[r2SCAN ΔSCF on r2SCAN+rVV10 geometries] amorphous SiO₂ surface at a coverage of 4.1 OH per nm², N atom (in C4H12NSi; bonded to H, C and Si; accepting an H bond from O) of the adsorbed product of the step O-H* + SiH2(NHtBu)2 → O-SiH2(NHtBu)* + tBuNH2, adsorbate coverage of 0.69 per nm² (remark: not checked against measurements; one small patch, and a learned potential made the glass; the surface is metastable, as it has a lower form; the product may have lower forms): core-level N 1s binding-energy shift (relative to N bonded to H, C and Si in gaseous SiH2(NHtBu)2) = 0.73 eV, initial-state part of the N 1s shift (relative to N bonded to H, C and Si in gaseous SiH2(NHtBu)2) = 1.40 eV, final-state (screening) part of the N 1s shift (relative to N bonded to H, C and Si in gaseous SiH2(NHtBu)2) = -0.67 eV
[r2SCAN ΔSCF] β-silicon nitride, Si-O pair (Si_{N}–Oᵢ), charge -1, on the N site with 3 Si at 1.73 to 1.74 Å, atom: N with 3 Si at 1.68 to 1.81 Å, 2.5 Å from the defect (remark: such values missed their lab check): N 1s XPS chemical shift vs. the equivalent site in the defect-free crystal = -1.19 eV, N 1s BE shift referenced to the mean over N sites in the pristine host = -1.09 eV, N 1s BE shift due to initial-state effects, relative to the same lattice site in the pristine bulk = -1.06 eV, final-state relaxation contribution to the N 1s BE shift from the perfect-lattice value at the same site = -0.13 eV
[r2SCAN ΔSCF on r2SCAN+rVV10 geometries] fluorinated monoclinic HfO2(-111), with 18.3 F per nm², N atom (bonded to 2 C and Hf; one of 2 alike) of intact adsorbed Hf(NMe2)4, coverage 0.76 per nm² (remark: not checked against measurements; the surface is metastable, as it has a lower form; a bond of the surface opens): N 1s core-level shift with respect to N bound to 2 C and Hf in gas-phase Hf(NMe2)4 = 1.79 eV, initial-state N 1s binding energy shift (vs. N bound to 2 C and Hf in gaseous TDMAH) = 2.67 eV, final-state (FS) term of the N 1s CLS vs. N coordinated by 2 C and Hf in a free TDMAH molecule = -0.88 eV